DFT results

compound	symmetry	system	theory	remark	result
TiCoAl	I4mm	(100) surface, 7.0 Å film	BEEF-vdW	doubtful: it includes the strain energy of another functional's geometry	surface energy 2.40 J/m²
tetragonal HfTiAg2	P4mm	substitutional Mo impurity at the Hf site, 1 in every 8 substituted	GGA-PBEsol	-	substitution energy 1.37 eV